DFT results

scandium monotelluride (ScTe) (space group P-6m2, No. 187) by r²SCAN => crystal density 5.58 g cm⁻³, formation energy ΔE<sub>cp</sub> relative to the most competing phases 60 meV/atom, cohesion energy 4.42 eV per atom, N(E<sub>F</sub>) 0.32 per eV per atom; vs measured: ScTe (hexagonal, P63/mmc): density = 5.65 g/cm³ (298 K)
RbGa<sub>5</sub>SnP<sub>6</sub> (space group P3m1, No. 156), temperature: 300 by HSE => phonon thermal conductivity along c at 300 K from Boltzmann transport calculations with the HSE06 hybrid functional 2.31 W/(m K)